Computed values

Formula; Space group; System; Functional; Remark; Result
hydroxyl-terminated monoclinic HfO₂ (1̄11) (terminal OH: 2.3 nm⁻², bridging OH: 2.3 nm⁻², H₂O: 2.3 nm⁻²); -; "surface Hf atom (bonded to 6 O, and to N of the adsorbate; 2.0 Å below the adsorbate-free surface's top heavy atom) beside intact adsorbed aniline, θ = 0.76 nm⁻²"; PBEsol ΔSCF on r2SCAN+rVV10 geometries; "its lab check passed, but had no case like this; less sure for a transition metal in a compound"; hafnium 4f7/2 core-electron binding energy shift (ΔCEBE) from the same level in the substrate 0.17 eV
NH3 adsorbed on Ru/Si-terminated CsCl-type RuSi(110) precovered with 6.2 N per nm²; -; 0.97 nm² cell; optB88-vdW//rev-vdW-DF2; "the same calculation in rev-vdW-DF2 missed its lab check on clean surfaces; the surface itself rearranges"; "adsorption energy, with more negative values meaning stronger binding -1.37 eV; adsorption energy relative to that on the clean surface (positive = destabilized) -0.41 eV"
AlP (F-43m) with S replacing 3.12% of the P atoms (7.6×10²⁰ cm⁻³); -; neutral dopants in a periodic supercell, undoped r2SCAN lattice parameters, without SOC; HSE06 on r2SCAN geometries; this method missed its lab check; "E_F − E_VBM 2.631 eV; m*_opt (electrons) 0.404 m₀; bare free-carrier plasmon energy 1.61 eV"
the reaction Ti(N(CH3)2)4* → Ti(N(CH3)2)3* + N(CH3)2* on Si-terminated C54-TiSi2(111) precovered with 3.9 N(CH3)2 per nm²; -; 1.82 nm² cell; rev-vdW-DF2; the search may have missed a lower arrangement of the layer; "TS Ti···N distance (bond cleavage) 3.28 Å; imaginary frequency of the transition state (magnitude, rigid slab) 90 cm-1; net QTAIM charge on the adsorbate in the transition state -0.45 e; zero-point energy contribution to the forward activation barrier 0.03 eV"
amorphous In-Ga oxide (In:Ga = 1:1); -; "O atom (bonded to 2 In and 1 Ga; to 1 In and 2 Ga without the defect; 3.86 Å from the defect) at interstitial H (charge -1; as a hydroxyl; nearest metals Ga at 2.6 Å, In at 2.6 Å, In at 2.6 Å, Ga at 3.1 Å and In at 3.2 Å)"; LAK on r2SCAN geometries; "such values missed their lab check; a learned potential made the glass; it may ionize in a larger cell; metals trap two of the electrons, and in HSE06 such forms are almost never as stable as charge +1; includes a lasting rearrangement of the glass"; ¹⁷O NMR quadrupolar coupling parameter C_Q 5.36 MHz
WF₆ on Ge(100)(2×1) with a single SH and a single H on each dimer, the SH groups aligned on one side of the row; -; intact molecule, surface coverage 0.78 nm^-2; RPBE-D3//r2SCAN+rVV10; "not checked against measurements; the gap nearly closes, so it's sensitive to the cell and method"; E_ad (negative values indicate attraction to the surface) -0.33 eV
amorphous In-Ga-Zn oxide (In:Ga:Zn = 1:1:4); -; Ga atom (bonded to 4 O at 1.81 to 1.87 Å), defect-free, quenched sample 6; HSE06 on r2SCAN geometries; "such values missed their lab check; a learned potential made the glass"; ⁷¹Ga quadrupole coupling C_Q (eQV_zz/h) 12.1 MHz
a-InGaO (In:Ga = 1:2); -; "O atom (bonded to 3 Ga; to 1 In and 2 Ga without the defect; 2.62 Å from the defect) at interstitial H (charge -1; as a hydroxyl; nearest metals Ga at 2.4 Å, Ga at 2.6 Å, In at 2.7 Å, Ga at 2.9 Å and In at 2.9 Å)"; DFT (r2SCAN); "not checked against measurements; a learned potential made the glass; metals trap two of the electrons, and in HSE06 such forms are almost never as stable as charge +1; includes a lasting rearrangement of the glass; without the cell's charged background, about 0.2 eV higher per unit of positive charge; with the core hole its sign may differ"; "initial-state ΔBE(O 1s) vs. the O mean in the defect-free film 0.06 eV; defect-induced initial-state shift in the O 1s binding energy of the same atom -0.14 eV"
an N vacancy with added 2 H near the interface of Al2O3 on Al0.25Ga0.75N(0001); -; 1.5 Å into the Al0.25Ga0.75N from interface 1, the Ga face, (0001), of Al0.25Ga0.75N against Al2O3; HISS; "one site in one model; not checked against measurements"; "total energy gain from adding 2 free H atoms, charge state 0 throughout 4.49 eV; total energy gain from adding 2 free H atoms, charge state -1 throughout 5.14 eV; total energy gain from adding 2 free H atoms, charge state -2 throughout 4.81 eV; total energy gain from adding 2 free H atoms, charge state -3 throughout 4.53 eV; energy to remove 2 H atoms to the free-atom limit, Fermi level at the bottom of the Al₀.₂₅Ga₀.₇₅N conduction band 5.14 eV"
5-layer stack of H-MoTe2 in AbA CaC BcB CaC AbA stacking; -; stacking listed bottom to top, anions in uppercase; DFT (LDA); not checked against measurements; "mean on-site electrostatic potential of layer 2 with respect to that of layer 1 (layers labeled from the bottom) 79.6 mV; mean on-site electrostatic potential of layer 3 with respect to that of layer 2 (layers labeled from the bottom) 64.8 mV; mean on-site electrostatic potential of layer 4 with respect to that of layer 3 (layers labeled from the bottom) -64.8 mV; mean on-site electrostatic potential of layer 5 with respect to that of layer 4 (layers labeled from the bottom) -79.6 mV"
an extra K atom in amorphous Ta4N5; -; relaxed from the largest voids, mean over sites; PBEsol on r2SCAN geometries; "the same calculation in r2SCAN missed its lab check; a learned potential made the glass; an estimate, as the glass settled further at some sites; single hops understate the barrier to diffusion"; transition-state solution energy for the easiest hop, relative to bulk potassium 4.22 eV
iron–oxygen vacancy pair (Fe on the Ti site) located at the 180° (100) domain boundary in tetragonal BaTiO₃; -; a, b of SrTiO₃, q = +1, defect at (0.5, 0.5, 0.5)/(0.5, 0, 0.5) of the non-polar parent cell, 65 Å² of wall plane per defect; r2SCAN+rVV10; "not checked against measurements; uncorrected for its images' field, which can attract the wall"; "energy of attraction between the defect and the domain wall (negative if they repel) 0.007 eV; unsigned energy difference of the defect between the two domains 0.000 eV"
amorphous SiO₂ capped with amorphous ZrO₂; -; "O atom (bonded to 3 Zr at 2.00 to 2.39 Å; 1.6 Å from the defect's centre; 2.0 Å into the amorphous ZrO2 from the interface) at an O vacancy (charge +1; spin moment 1 μB; 2.8 Å into the amorphous ZrO2 from the interface) in a stack"; hybrid DFT (HSE06); "one small model of the interface; includes a wider rearrangement of the stack; atoms move off their sites"; q_IAO(O) in the ground state -0.81 e
yttrium aluminum nitride (YAl₃N₄); No. 8; substitutional Be impurity at the Al site, ordered alloy, Wyckoff position 2a, coordinated by 4 N at an average distance of 1.92 Å; hybrid DFT (HSE06); this charge state isn't settled; "shortest Be–N bond length, q = -1 1.65 Å; magnitude of the Be displacement from its lattice site for defect charge -1 1.09 Å"
gaseous BMe2(CH2Ph)⁺; -; doublet, cation of: (benzyl)dimethylborane; ωB97X-D3(BJ); -; "q_Hirshfeld(B) 0.25 e; lowest Hirshfeld charge on a single methyl ligand -0.01 e; most positive sum of stockholder (Hirshfeld) atomic charges over one methyl ligand 0.02 e; Hirshfeld charge on the benzyl ligand 0.74 e; Hirshfeld spin on B 0.07; min. Hirshfeld spin pop., single CH3 ligand 0.01"
bare Ru(0001); -; N atom (bonded to C and Ta, and to Ru of the surface) of intact adsorbed Ta(NtBu)(NEt2)3, coverage 0.63 per nm²; r2SCAN ΔSCF on r2SCAN+rVV10 geometries; not checked against measurements; "core-level N 1s binding-energy shift (relative to N bonded to C and Ta in gaseous Ta(NtBu)(NEt2)3, after adding the adsorbate-free surface's work function) 0.17 eV; initial-state part of the N 1s shift (relative to N bonded to C and Ta in gaseous Ta(NtBu)(NEt2)3, after adding the adsorbate-free surface's work function) 2.47 eV; final-state (screening) part of the N 1s shift (relative to N bonded to C and Ta in gaseous Ta(NtBu)(NEt2)3, after adding the adsorbate-free surface's work function) -2.30 eV"
CuAu-I ordered InGaAs₂; No. 115; complex formed by a substitutional Si impurity at the In site and a substitutional Be impurity at the Ga site, In and Ga in alternate (001) planes (the real alloy is mostly random), charge 0, C1 symmetry, local vibrational mode: the 5th highest of 6; DFT (r2SCAN); -; change in harmonic wavenumber when the defect's silicon-28 atom is replaced by silicon-30 -9.5 cm-1
alpha-Al2O3; R-3c; Sn on Al's site, net spin 1 μB at charge 0 and 0 μB at charge -1; DFT (r2SCAN); one charge is never the lowest (negative U); "offset ΔQ of the potential energy curve minima for charge states 0 and -1 2.33 amu^½ Å; maximum atomic displacement between charge states 0 and -1 0.17 Å"
α-GaN; -; Rh at an interstitial site, charge 0, spin 1/2, about C1 symmetry, nucleus: N with 4 Ga at 1.91 to 2.12 Å and 1 Rh at 2.29 Å, 2.29 Å from the atom with the most spin; DD-PBE0 on HSE06 geometries; -; "isotropic ¹⁴N hfcc 12.8 MHz; nitrogen-14 anisotropic hyperfine parameter (A∥ − a)/2 3.62 MHz; ¹⁴N quadrupole coupling constant e²qQ/h 0.95 MHz; net spin within the atom's Voronoi cell 0.067 electrons"
α-SnO; P4/nmm; interstitial H next to interstitial H, charge +2, C1 symmetry, local vibrational mode: the highest of 6, mainly a stretch of O-H; RPBE at r2SCAN's lattice; the structure may be metastable in r2SCAN; ν_harm 3334 cm-1
SiO₂/Si(001) (model 3); -; "Si atom (bonded to 1 H at 1.48 Å and 3 Si at 2.32 to 2.33 Å; bonded to the added H; 2.0 Å into the Si from the interface) at a Si vacancy with added 2 H (charge 0; 3.4 Å into the Si from the interface) in a stack"; PBEsol ΔSCF on HSE06 geometries; "atoms' shifts narrowly missed their lab check; one small model of the interface; the frozen core made Si's shifts 12% too large in test molecules"; "XPS binding-energy shift of Si 2p from the same atom's defect-free value -0.04 eV; Si 2p binding-energy shift excluding final-state screening, vs. the same atom with no defect -0.22 eV; final-state contribution to the Si 2p core-level shift relative to the same atom without the defect 0.18 eV"
fluorinated wurtzite ZnO(101̄0) slab, 11.9 F per nm²; -; "surface Zn atom (bonded to 2 O and F, and to 2 F of the adsorbate; 2.5 Å below the adsorbate-free surface's top heavy atom) beside reacted NF3 (split into NO (with O from the slab, with no bond to the surface) and 3 × F (on Zn)), θ = 0.75 nm⁻²"; r2SCAN+rVV10; "the surface is metastable, as it has a lower form; other products may be lower"; "bonded Zn–O distance 2.00 Å; bonded Zn–F distance 2.11 Å; min. Zn-F bond length (F in adsorbate) 1.98 Å; longest Zn–F bond length to the adsorbate 2.10 Å"
orthorhombic (Pca2_1) ZrO₂(001) ferroelectric capacitor with Rh(111) electrodes at zero bias; -; sharp-interface monodomain model, 8 cation planes, fcc Rh strained to the film's in-plane cell, cubic fluorite reference for P; TASK on r2SCAN+rVV10 geometries; not checked against measurements; out-of-plane internal field E_int in the film (positive if parallel to the polarization) 4.2 MV/cm
Li-substituted m-phase Hf₀.₅Zr₀.₅O₂ (P21/c) with a Li cation fraction of 6.25% and a compensating O-vacancy fraction of 4.69%; -; unstressed, disorder represented by a single Hf₁₅Zr₁₅Li₂O₆₁ quasirandom cell; r2SCAN+rVV10; not checked against measurements; "pseudocubic lattice parameter, shortest axis 5.127 Å; intermediate edge length of the pseudocubic cell 5.158 Å; longest pseudocubic axis 5.297 Å"